DFT results

FeB-type titanium monosilicide (Pnma, orthorhombic) by DFT (r2SCAN) → density of states within about 0.4 eV of the Fermi level 0.379 states/eV per atom
IrSbTe (Pca21), (100) surface, 12.8 Å film by DFT (PBE) → calculated smallest direct gap 0.392 eV
InGaSe2 (Pm, monoclinic) by PBE+D3(BJ) → energy of formation -0.51 eV per atom
Zr3CN (R3c, rhombohedral), sulfur substituting for nitrogen, substituted fraction x = 1/6 by DFT (r2SCAN) → density of states within about 0.4 eV of the Fermi level 0.560 states/eV per atom
In2NP (P3m1, trigonal), (11-20)-oriented surface, t_film = 7.8 Å by DFT (PBE) → electron affinity 4.61 eV
Janus SnSSe, atomically thin sheet, layer count 3 by HSE06@PBE → calculated smallest direct gap 1.695 eV
B20 CoSi (P213), Zn substituting for Co, 1 in 16 by DFT (PBEsol) (remark: doubtful) → net spin moment of the cell 0.006 μB, largest spin moment on one atom 0.001 μB
CdHg2SeTe2 (P3m1, trigonal), neutral antisite tellurium on the selenium sublattice, 24-atom cell, μi = μi(pure element) by SevenNet-0 (machine-learned potential) → defect formation energy 0.15 eV
triarsenic acid (P-1, triclinic), atomically thin sheet, 1L by rev-vdW-DF2 → electron affinity 4.65 eV
Mg3ZnCdO5 (P2/m) by DFT (PBE) → energy of mixing from Mg3Zn2O5 and Mg3Cd2O5 in the R-3m structure 22.99 meV/atom
Al8P3As2Sb3 (Pm, monoclinic) by DFT (r2SCAN) → hole mass (harmonic mean over directions) 0.268 m_e
LiAg2 (P-3m1, trigonal), (0001)-oriented surface, t_film = 13.6 Å by PBE+D3 → surface energy 1.06 J/m²
In2GaSc3N6 (P31m, trigonal) by DFT (PBE) → volume 14.4 Å³ per atom
CoAg, slab model of the (11-20) surface, t_film ≈ 8 Å, surface ∥ parent {110}_cubic, outermost Ag → Ru by DFT (PBE) → net moment 1.28 μB per atom
Ti4Ge3Si5 (C2, monoclinic) by DFT (r2SCAN) → lattice constant a 4.870 Å, lattice constant b 8.385 Å, lattice constant c 8.616 Å
CdZn2S2Se (I-4m2, tetragonal), (1 0 0)-oriented surface, t_film = 7.9 Å by HSE06@PBE → calculated band gap 2.81 eV
MnNbP2 (P-3m1), (10-10) surface, 5.7 Å film by DFT (PBE) → density of states within about 0.2 eV of the Fermi level 0.633 states/eV per atom, spin polarisation near the Fermi level -22.35 %, largest spin moment on one atom 2.920 μB
WMoTe4 (C2/m, monoclinic) by PBE+D3(BJ) (remark: doubtful) → mean electron mass 0.42 electron masses
In (Im-3m) by DFT (PBE) → lattice constant a 3.810 Å, density 6.897 g/cm³, mean distance to the nearest neighbour 3.299 Å, shortest distance between two atoms 3.299 Å [measured: In (distorted fcc, I4/mmm): density 7.3 g/cm³]
SnSi2Ge3 (Cm, monoclinic), neutral antisite silicon on the germanium sublattice (next to 1 Ge, 1 Si and 2 Sn), 36-atom cell, μi = μi(pure element) by DFT (PBE) → defect formation energy 0.09 eV
TiTa (Cmmm, orthorhombic), (0 1 0)-oriented surface, t_film = 18.6 Å by DFT (PBEsol) (remark: doubtful: it includes the strain energy of another functional's geometry) → surface energy 2.24 J/m²
Li3Ga2AlS6 (C2/m, monoclinic) by DFT (PBEsol) → mean distance from S to its 6 nearest neighbours 2.522 Å
WMoN2 (Pmm2, orthorhombic) by DFT (PBE) → density of states within about 0.4 eV of the Fermi level 0.541 states/eV per atom
ZrWC2, (11-20) film, about 9 Å thick (on the ordered crystal's own axes), with Nb for the outermost W by DFT (r2SCAN) → density of states within about 0.2 eV of the Fermi level 0.479 states/eV per atom
SrCaVTaO6 (Pmmm, orthorhombic) by DFT (PBE) (remark: doubtful: the cell and its end members may not have kept one structure) → energy of mixing from Sr2VTaO6 and Ca2VTaO6 in the P4/mmm structure 1.244 meV/atom
Ni2Si (Pnma), (100) surface, 4.9 Å film by DFT (PBEsol) → density of states within about 0.2 eV of the Fermi level 0.735 states/eV per atom
antifluorite sodium selenide (Fm-3m, cubic), (1 1 0)-oriented surface, t_film = 9.7 Å by DFT (LDA) → electron affinity 2.87 eV
beta-TaNO (P21/c), (001) surface, 5.2 Å film by HSE06@PBE → calculated band gap 3.07 eV [measured: bulk TaNO (P21/c): band gap 2.4 eV]
TaMo4 (Fmmm) by DFT (LDA) → energy of formation -0.06 eV per atom
zinc aluminate (I4_1/amd, tetragonal), tin substituting for aluminum, substituted fraction x = 1/8 by DFT (PBE) → lattice constant a 5.891 Å, lattice constant c 8.314 Å, mean distance from the doped site to its 6 nearest neighbours 2.174 Å, change in volume per atom 5.474 %
V2ClF2Br3, atomically thin sheet by HSE03 (remark: doubtful) → ionization potential 7.57 eV
cesium magnesium chloride, slab model of the (11-20) surface, about 7 Å thick, orientation given in the ordered crystal's axes, with iodine in place of the outermost chlorine by DFT (r2SCAN) → electron affinity 2.05 eV